r2SCAN+rVV10 predicts that WOSe [P312] has a formation energy from the elements of -1.35 eV/atom. r2SCAN+rVV10 gives the magnesium copper arsenide MgCu₂As₂ [P-3m1] a bulk modulus B of 84 GPa. r2SCAN+U gives the (10-2) surface plane of manganese iron fluoride MnFeF₅ [C2/c] a surface energy of 0.45 J/m^2. PBEsol+DMFT at 600 K with a fixed double counting, paramagnetic gives the yttrium manganese carbide Y₃MnC₄ [Immm] (double counting: fixed, bands: pbesol, kelvin: 600) a DMFT bandgap E_g in the PM phase of 0.0 eV, a largest long-lived local moment of the paramagnet along a single axis from dynamical mean-field theory of 2.37 μB and a highest DMFT-calculated instantaneous local moment along the quantization axis of 2.88 μB. r2SCAN gives the platinum titanium germanide Pt₂TiGe [Pmm2] a V/N of 16.6 A^3/atom. r2SCANh predicts that TeO₂F₂ [P2₁/c] has a magnetic moment per atom of 0.00 Bohr magnetons per atom. r2SCAN+rVV10 gives CuAgBi intermetallic [I4/mmm] a magnetic moment per atom of 0.00 Bohr magnetons per atom. r2SCAN+rVV10 predicts that Mn₂GeTaSe₆ [P2₁/m] has a ρ_calc of 6.38 g/cm3, a formation energy with respect to competing phases of 55 meV per atom, an E_coh of 4.24 eV/atom and an electronic density of states at the Fermi level N(E_F) of 0.30 per eV per atom.